Computed values

## gas-phase negative ion formation via e⁻ + MoO2I → MoO2 + I⁻
ωB97M-V//ωB97X-D3(BJ) results
remark: not checked against measurements
thermodynamic energy threshold E_thr at 0 K: 0.14 eV

## titanium diboride (TiB2) in P6/mmm, cobalt replacing titanium
DFT (r2SCAN) results
Co Bader charge: 0.70 e
magnetic moment on the Co atom: 1.96 μ_B
relaxation volume: -1.1 Å^3
nearest Co–B separation: 2.37 Å
nearest Co–Ti separation: 3.02 Å

## a-InGaZnO4 (cooling rate 270 K/ps), O atom (bonded to 3 In and 1 Zn; 2.63 Å from the defect) at interstitial H (charge -1; as H on metal; nearest metals In at 1.9 Å, In at 1.9 Å, Zn at 2.9 Å, Ga at 3.1 Å and Zn at 3.7 Å)
DFT (r2SCAN) results
remark: not checked against measurements; a learned potential made the glass; usually not the lowest form at this charge; without the cell's charged background, about 0.2 eV higher per unit of positive charge; with the core hole its sign may differ
ΔEB(O 1s, initial state) with respect to the pristine-film O average: 0.11 eV
initial-state ΔBE(O 1s) vs. the same atom without the defect: -0.32 eV

## copper dialuminide (CuAl2) in I4/mcm, randomly located copper vacancy defects (V_Cu), 11.9 per 100 lattice sites, or 36% of the Cu sites, atoms at rest, averaged over directions
PBEsol + Kubo-Greenwood results
remark: not checked against measurements; a cell changed shape, which a film might not allow
residual electrical resistivity: 13.8 μΩ cm
concentration-normalised residual resistivity of the defects: 1.2 μΩ cm per % of sites

## the gas-phase dissociative electron attachment e⁻ + GeMe(OMe)2 → GeMe(OMe) + OCH3⁻
ωB97M-V//ωB97X-D3(BJ) results
remark: not checked against measurements
thermodynamic energy threshold E_thr at 0 K: 0.57 eV

## monoclinic hafnia in P21/c, carbon replacing oxygen paired with carbon replacing oxygen, charge +1, spin 1/2, on the O site with 3 Hf at a mean 2.08 Å and the O site with 3 Hf at a mean 2.08 Å, about C1 symmetry, nucleus: Hf with 6 O at 2.04 to 2.25 Å and 1 C at 2.33 Å, 3.25 Å from the atom with the most spin
hybrid DFT (HSE06) results
atomic spin population (Voronoi partitioning): 0.052 electrons
integrated s spin density inside the atomic PAW sphere: 0.002 electrons
integrated p spin density inside the atomic PAW sphere: 0.003 electrons
d contribution to the site's PAW-sphere spin magnetisation: 0.046 electrons

## one N2 molecule on free-standing nanoporous monolayer h-BN (one six-atom ring removed, 6 rim atoms each terminated by one H), in its physisorption well
r²SCAN+rVV10 results
N-N bond length in the molecule: 1.099 Å
greatest distance by which a membrane atom is displaced: 0.21 Å
total spin magnetic moment: 0.00 μ_B

## (0001) face of ruthenium with 25% of its hcp hollows filled by oxygen in a 2×2 superstructure, C atom (bonded to 2 H and 2 C; one of 2 alike) of intact adsorbed (benzene)(1,3-cyclohexadiene)ruthenium, coverage 0.99 per nm²
PBEsol ΔSCF on r²SCAN+rVV10 geometries results
remark: its lab check passed, but had no case like this; the hole is probably overscreened in this small cell
C 1s core-electron binding energy (CEBE) from EF on a scale anchored to one measured line: 284.30 eV

## beta-silicon nitride, iron replacing silicon, charge -2, 4 unpaired electrons, no free-carrier scattering, 1e20 defects/cm³, averaged over directions
HSE06 (partly with r²SCAN force constants) + T-matrix and Boltzmann transport results
remark: the same calculation in r2SCAN missed its lab check on dopants that give free carriers; the defect's scattering is probably a little low; leaves out scattering by the defect's spin or reorientation; may not be converged in the phonon mesh; this method makes the pure crystal's conductivity far too high
excess thermal resistivity at 300 K: 9.1 m K/kW

## perovskite SrHfO3:Ca (4 Ca_Sr per 8 f.u.), one quasi-random cell, stress-free, space group Pm, pseudocubic axes a ≤ b ≤ c
DFT-PBEsol results
remark: not checked against measurements
a: 4.020 Å
b-axis lattice constant: 4.024 Å
lattice parameter c: 4.033 Å
volume per f.u.: 65.23 Å^3

## wet-etch step in which aqueous HF2⁻ cleaves the SiC or SiCO model cluster Si(OH)3-CH2SiH3 at the Si-C bond, 6 further explicit waters, etchant at 1 mol/L, associative path
PBE0-D3(BJ)/SMD//B3LYP-D4 results
remark: this method missed its lab check
free energy of the pre-reaction complex with respect to the isolated reactants at 25 °C: 5.6 kJ/mol
activation free energy from the separated reactants to the first transition state (Si–F bond formation) at 25 °C: 68.2 kJ/mol
Gibbs free energy of the intermediate (adduct) relative to the separated reactants at 25 °C: 51.1 kJ/mol
relative Gibbs energy of TS2 at 25 °C (Si-C cleavage and 3 H transfers, separated reactants = 0): 143.7 kJ/mol
ΔGPC relative to isolated reactants (T = 25 °C): -76.4 kJ/mol

## dissociative ionization of gaseous RhOI2 into RhI2 + O⁺ + 2 e⁻ by electron impact
PBE0-D3(BJ)//ωB97X-D3(BJ) results
remark: not checked against measurements; a ground state's spin is unsure
thermodynamic energy threshold E_thr at 0 K: 17.36 eV

## NiCl2 (bulk) in R-3m, etch reaction NiCl2(s) + H2(g) → NiHCl(g) + HCl(g)
HSE06-D3(BJ)//r²SCAN+rVV10 results
remark: only r2SCAN+rVV10 has a lab check's verdict
net reaction energy per atom removed: 4.00 eV

## the gas-phase reaction MoCpH(CO)3 + H2 → MoH2(CO)3 + CpH
transition-state theory on ωB97M-V//PBE0-D3(BJ) results
remark: not checked against measurements; the saddle lies below the separated products; oxidative addition wasn't searched
log10 of the pseudo-first-order rate constant in s⁻¹ at 100 Pa of co-reactant and 200 °C: -25.6
log10 of the pseudo-first-order rate constant in s⁻¹ at 100 Pa of co-reactant and 300 °C: -19.6
log10 of the pseudo-first-order rate constant in s⁻¹ at 100 Pa of co-reactant and 400 °C: -16.1

## 180° ferroelectric domain wall lying in the (10-10) plane of wurtzite Al0.667Yb0.333N, the zigzag inversion boundary IDB*, one random arrangement of 216 sites
r²SCAN+rVV10 results
avg. Al bond length, mid-domain: 1.924 Å
avg. Yb bond length, mid-domain: 2.207 Å
mean bond length dav of Al in the domain-wall layer: 1.917 Å
mean bond length dav of Yb in the domain-wall layer: 2.207 Å

## interstitial-type F defect near the boundary of non-crystalline HfO2 on non-crystalline InGa3Zn2O8, 0.1 Å into the amorphous HfO2 from interface 1, bonded to 1 Hf + 1 Zn at charge +1, bonded to 2 Hf + 1 Zn at charge -1
hybrid DFT (HSE06) results
remark: one site in one model; this method missed its lab check
U_eff (q = 0): 0.02 eV